1. K2LiCoH6 (space group P-3m1): HSE06's gap, shifted by Allen-Heine-Cardona theory (r2SCAN) and a learned potential's expansion (of a structure that only it relaxed) band gap at room temperature using r2SCAN phonons 3.57 eV